First-principles data

crystal, symmetry, case, method, remark, result
"Pca2₁ ZrO2 with 6.25% Ga on cation sites, compensated by vacancies on 1.56% of O sites", -, "biaxially strained (-2%) (001) film, single Zr30Ga2O63 SQS, coherent polarization reversal through the tetragonal structure", HSE06 on r2SCAN+rVV10 geometries, -, theoretical energy gap (at the transition state) 5.12 eV
amorphous In-Ga-Zn oxide (In:Ga:Zn = 1:3:6), -, "Zn atom (neighbours O at 1.96, 1.98, 2.01, 2.08 and 2.28 Å; nearest metal Ga at 2.86 Å; 4.99 Å from the defect) at an O vacancy holding one H (charge 0; as H on metal; the missing O was bonded to 1 In, 1 Ga and 1 Zn; nearest metals Ga at 2.1 Å, Zn at 2.2 Å, In at 2.2 Å, Zn at 3.3 Å and Zn at 3.5 Å)", r2SCAN meta-GGA, a learned potential made the glass; it may ionize in a larger cell; this form is never the stable one in HSE06, s-orbital spin population in the atom's PAW sphere 0.007 electrons; p spin population ρ_p inside the atom's PAW sphere 0.003 electrons; local d spin magnetization in the PAW sphere 0.000 electrons
"amorphous H12Si108 (a-Si:H, 10 at.% H)", -, "reaction Si-H + CH3OH → Si-OCH3 + H2 of one molecule with one Si-H bond, cleaving one typical 1.5 Å bond, attacked Si center with r_Si–H = 1.50 Å and r_Si–Si = 2.33/2.35/2.48 Å, leaving H coordinated by 1 Si", r2SCAN+rVV10, a learned potential made the glass; other bonds change too; some cells of the glass have a lower form; the highest of 2 saddles, "zero-point energy (ZPE) contribution to the transition state energy, referenced to the isolated molecule and the empty glass 0.00 eV"
"monoclinic Hf0.5Zr0.5O2, space group P21/c, doped with barium (6.25% of cation sites) and containing 3.12% compensating oxygen vacancies", -, "coherent with the (111) plane of the polar phase at 0% biaxial strain, in its own most stable orientation, one SQS supercell (Hf15Zr15Ba2O62)", r2SCAN meta-GGA, not checked against measurements; the monoclinic phase is strongly distorted, "orientationally averaged static dielectric constant, clamped cell 22.9; clamped out-of-plane static permittivity, long axis ≈55° and twofold axis ≈55° from the film normal, normal within its acute angle 20.9; mean optical dielectric constant 4.62; minimum principal static dielectric constant (clamped, constant strain) 17.8; intermediate principal value of the clamped static dielectric tensor 22.6; largest eigenvalue of the static dielectric tensor at fixed strain 28.3"
the reaction Ru(dmpd)2* → Ru(dmpd)* + dmpd* on Ru(10-15) precovered with 5.9 CO per nm², -, "1.69 nm² cell, dmpd: 2,4-dimethylpentadienyl", harmonic transition-state theory on r2SCAN+rVV10//rev-vdW-DF2, "the same calculation in rev-vdW-DF2 missed its lab check on clean surfaces' barriers; a lower path may have been missed; DFT didn't follow the whole path; may be too fast, as any rise to the separated fragments isn't counted", decadic logarithm of the forward rate coefficient in s⁻¹ at 200 °C 12.0; decadic logarithm of the forward rate coefficient in s⁻¹ at 300 °C 12.2; decadic logarithm of the forward rate coefficient in s⁻¹ at 400 °C 12.3
amorphous-phase MgSiO3, -, "reaction Si-O + HBr → Si-Br + H-O of one molecule with one Si-O bond, at a representative 1.62 Å Si–O bond, with the attacked Si coordinated by 4 O, and the leaving O by 1 Si and 2 Mg at 100° and 141° to that bond", r2SCAN on r2SCAN+rVV10 geometries, the same calculation in r2SCAN+rVV10 missed its lab check on reaction energies; a learned potential made the glass; other bonds change too; the search is unsure in glasses with a metal; the molecule falls apart with no barrier; the attacked bond doesn't fully break; includes a lasting rearrangement of the glass, energy of the product minus that of the free molecule plus the empty glass 1.86 eV
MgO, Fm-3m, "Rh on Mg's site, charge 0, spin 1/2, about D4h symmetry, nucleus: O with 5 Mg at 1.98 to 2.09 Å and 1 Rh at 2.28 Å, 2.28 Å from the atom with the most spin, mean of 2 alike", PBEsol on HSE06 geometries, -, ¹⁷O hyperfine coupling (A_xx + A_yy + A_zz)/3 -80.0 MHz; uniaxial hyperfine constant b of the oxygen-17 nucleus (A∥ = a + 2b) -16.5 MHz; eQV_zz/h at the ¹⁷O nucleus -1.42 MHz; Voronoi spin population of the atom 0.106 electrons
bare (010)-oriented β-Ga2O3 surface, -, "O atom (bonded to H and C, and to Ga of the surface; donating an H bond to O) of intact adsorbed hexafluoroacetylacetone (enol), at a coverage of 0.73/nm²", r2SCAN ΔSCF on r2SCAN+rVV10 geometries, "not checked against measurements; the surface is metastable, as it has a lower form; at best metastable, as a reacted form is lower; a bond of the surface opens", core-level O 1s binding-energy shift relative to O bonded to H and C in gaseous Hhfac -0.92 eV; initial-state part of the O 1s shift (relative to O bonded to H and C in gaseous Hhfac) 0.47 eV; final-state (screening) part of the O 1s shift (relative to O bonded to H and C in gaseous Hhfac) -1.39 eV
Si vacancy-2H complex in the near-interface region of SiO2 on strained Si0.75Ge0.25(001) matched to Si, -, 0.9 Å from interface 1 on the Si0.75Ge0.25 side, HSE06 hybrid DFT, one site in one model; the defect moves or rebonds away from this site; includes a wider rearrangement of the stack; not checked against measurements, "binding energy of 2 H relative to free atoms (positive = bound), in charge state 0 before and after 5.74 eV; dissociation energy into 2 free H atoms, Fermi level at the VBM of Si0.75Ge0.25 5.74 eV; E_b(2 H), free-atom reference, positive if bound, E_F = E_VBM + E_g/2 of Si0.75Ge0.25 5.74 eV; E_b relative to 2 isolated H atoms (E_b > 0 if bound), E_F at the conduction band minimum of Si0.75Ge0.25 5.47 eV"
rutile GeO2, P4_2/mnm, "Fe-for-Ge substitution, spin magnetic moments of 2 and 3 μB in charge states 0 and -1, respectively, metastable in charge state -1", r2SCAN meta-GGA, a lower electronic state was found; such energies were too low in their lab check, vertical electron photoionization energy of the defect in charge state -1 1.79 eV; vertical emission energy for radiative capture of a hole by the defect in charge state -1 0.72 eV
reaction ZrHCpCl2* → ZrCpCl2* + H* on Al-terminated D023-ZrAl3(110), -, -, optB88-vdW//rev-vdW-DF2, the same calculation in rev-vdW-DF2 missed its lab check, barrier height from the adsorbed reactant to the transition state 0.47 eV
reaction Ni(Me-amd)2(g) + 8 N2O(g) → Ni(s) + 4 CO2(g) + 4 HCN(g) + 7 H2(g) + 8 N2(g), -, "Me-amd: N,N'-dimethylacetamidinate", ωB97M-V with measured sublimation enthalpies, this method missed its lab check, ΔH(298 K) of reaction -19.05 eV
4H-SiC, -, "defect pair of a N-for-C substitution and a Cl-for-C substitution, 4H polytype, charge +1, spin 1/2, on the hexagonal site of C and the hexagonal site of C, about C1 symmetry, nucleus: Si with 4 C at 1.88 to 1.90 Å and 1 Si at 2.64 Å, 2.64 Å from the atom with the most spin", PBEsol on HSE06 geometries, -, Voronoi spin population of the atom 0.050 electrons
"Si(111), with one OH on each top Si atom", -, "surface O atom (bonded to H and Si, and to Hf of the adsorbate; level with the adsorbate-free surface's top heavy atom; one of 2 alike) beside intact adsorbed HfCl4, coverage 0.87 per nm²", PBEsol ΔSCF on r2SCAN+rVV10 geometries, "its lab check passed, but had no case like this; an idealized termination", binding energy E_b of the oxygen 1s level with respect to the vacuum level of the surface without adsorbates (calibrated to one measured line) 537.05 eV
amorphous-phase GeSe2, -, "reaction Ge-Se + H2O → Ge-OH + H-Se of one molecule with one Ge-Se bond, for one representative 2.39 Å Ge–Se bond, attacked Ge coordinated by 4 Se, leaving Se by 2 Ge, Ge–Se–Ge angle 78°", PBE0-D3(BJ) on r2SCAN+rVV10 geometries, not checked against measurements; a learned potential made the glass, initial-state energy (molecule next to the bond) referenced to the free gas and the bare glass -0.38 eV
YAl3N4, Cm, "Nb-for-Y substitution, atomically ordered alloy", DD-RSH-CAM, -, zero-phonon transition energy for hole capture by the q = +1 defect 3.02 eV; Franck–Condon relaxation energy on hole trapping by the +1 charge state 0.75 eV; average phonon energy for hole capture in charge state +1 90 meV; lower limit of the Huang-Rhys parameter for hole capture at q = +1 8.4; classical hole capture barrier (q = +1) 1.71 eV; PL band maximum ħω_max for radiative capture of a VBM hole in charge state +1 2.27 eV